Computed values

We ran DFT-HSE06 on near-interface H interstitial in Al₂O₃/Ge(001) (6.8 Å into the Ge from interface 2, the lower (001) face of Ge against Al2O3, bonded to 2 Ge at charge +1, bonded to 1 Ge at charge -1, Fermi level at the VBM of Ge, against H2 molecules) (remark: one site in one model; not checked against measurements) and found that its E_f (q = +1) is 1.23 eV and its E_f (q = -1) is 1.93 eV. We ran HISS on N on O's site near the interface of amorphous Al2O3 on amorphous In3GaZn2O8 (0.1 Å into the amorphous In3GaZn2O8 from interface 1, at a site bonded to 1 Al + 1 Ga + 1 In, Fermi level at the VBM of amorphous In3GaZn2O8, against N2 molecules and O2 molecules) (remark: one site in one model; includes a wider rearrangement of the stack; not converged with the cell's size; its depth differs with its charge; not checked against measurements) and found that its E_f (q = +5) is -7.19 eV. We ran DFT-r2SCAN on Ga substituting for Hf near the a-HfO₂/a-InGa₃Zn₂O₈ interface (1.5 Å into the amorphous HfO2 from interface 2, at a site bonded to 6 O, Fermi level at the VBM of amorphous InGa3Zn2O8, against α-Ga and hcp Hf) (remark: one site in one model; includes a wider rearrangement of the stack; not checked against measurements) and found that its E_f (q = 0) is 7.02 eV. We ran r2SCAN+rVV10//rev-vdW-DF2 on Al(CH₃)₃Cl on θ-CuAl₂(101), Al/Cu termination (remark: the same calculation in rev-vdW-DF2 missed its lab check) and found that its formation energy taking Al(s), CH₄(g), HCl(g) and H₂(g) as the reference states is -0.14 eV. We ran r2SCAN+rVV10//rev-vdW-DF2 on CHC(C)CHCHC on Al-terminated Ni₂Al₃(10-11) (remark: the same calculation in rev-vdW-DF2 missed its lab check) and found that its formation energy (reference species: CH₄(g), H₂(g)) is 7.90 eV. When V_Ni[0] in Ni₃Si (Pm-3m) is calculated with PBEsol on r2SCAN geometries (remark: not checked against measurements), the formation energy referenced to bulk Ni is 1.70 eV. When interstitial H in amorphous In-Sn-O with an In/Sn atomic ratio of 5/1 (mean over sites, E_F = E_CBM, vs. ½H₂) is calculated with DFT-r2SCAN (remark: a learned potential made the glass; not checked against measurements; some of its traps are shallow in r2SCAN, and may ionise in a larger cell), the E_f (q = -1) is 1.26 eV. We ran DFT-r2SCAN on the O interstitial at the a-SiO₂/a-InGaZnO₄ interface, structural model 2 (0.4 Å deep in amorphous SiO₂ measured from interface 2, site bonded to 2 O for charge +2 and to 1 Si + 2 Zn for charge -2, Fermi level at the VBM of amorphous InGaZnO₄, O₂ molecules as reservoir) (remark: one site in one model; not checked against measurements) and found that its E_f (q = +2) is 0.76 eV, its E_f (q = +1) is 0.97 eV and its E_f (q = 0) is 1.39 eV.